Calculated properties

Q: What does r2SCAN give for a (010)-oriented surface of Cd3Se2S in Cmc21, #36 (thickness t = 11.0 Å)?
A: The nearest-neighbor distance averaged over all atoms is 2.548 Å, the height difference between the highest and lowest nuclei in the film is 9.180 Å and the smallest interatomic separation is 2.423 Å.

Task: estimate the LDA result for a (11-20)-oriented surface of WMoN2 in P3m1, #156 (thickness t = 5.8 Å).
Answer: nearest-neighbor distance averaged over all atoms 1.934 Å, height difference between the highest and lowest nuclei in the film 4.581 Å and smallest interatomic separation 1.897 Å